Computed values

Task: estimate the r2SCAN+U result for Cu1 F6 K1 Mn1 (P4_2/mmc, tetragonal) (remark: not an altermagnet).
Answer: current spin polarization along the optimal direction 0.00 %, maximum altermagnetic spin splitting 0.00 eV and average altermagnetic spin splitting 0.000 eV

Q: What does DFT (r2SCAN) give for Al3 Fe2 Si1 (Fd-3m, cubic) (remark: not an altermagnet)?
A: The current spin polarization along the optimal direction is 0.00 %, the maximum altermagnetic spin splitting is 0.00 eV and the average altermagnetic spin splitting is 0.000 eV.